Computed values

DFT-PBE predicts that Sc₃InAlN₅ (I4mm) (+3% biaxial strain in the (110) plane) has an average electron effective mass of 0.26 mₑ.
DFT-PBE gives BaCaMg₄Sb₄ (P2/m) (remark: doubtful: it includes the strain energy of another functional's geometry) an enthalpy of formation of -0.73 eV/atom.